DFT results

trigonal AgZnGa (space group P3m1), Al$_\text{Ga}$, 1-in-9 replacement by DFT-LDA (remark: doubtful) => near-Fermi-level density of states (DOS, window half-width ≈ 0.4 eV) 0.336 states/eV per atom
monoclinic Cs$_3$Bi$_2$ (space group C2/c) by PBEsol+D3(BJ) => near-Fermi-level density of states (DOS, window half-width ≈ 0.4 eV) 0.894 states/eV per atom